Simulation summary

compound & symmetry & system & functional & remark & result \\
\hline
NiMnS$_{4}$ & C2/m & evaluated at temperature T = 600 K & r2SCAN+rVV10 & metallic, and in good metals electrons carry most of the heat; the lattice part leaves out scattering by electrons, so may be too high & κ$_{lat}$ (a axis) 5.6 W/(m·K); κ$_{ph}$ ∥ b 27 W/(m·K); lattice thermal conductivity along the c axis 21 W/(m·K) \\
K$_{2}$Te$_{2}$O$_{5}$ & P2$_{1}$/c & evaluated at temperature T = 300 K & r2SCAN & - & κ$_{ph}$ 1.1 W/(m·K); isotope-pure lattice thermal conductivity (LTC) 1.1 W/(m·K); κ$_{ph}$ with boundary scattering for 100 nm grains 1.0 W/(m·K); thermal diffusivity due to phonons 0.60 mm²/s; isochoric heat capacity per unit volume 1.91 MJ/(m³ K); heat-capacity-weighted anharmonic linewidth (% of frequency) 4.0 \\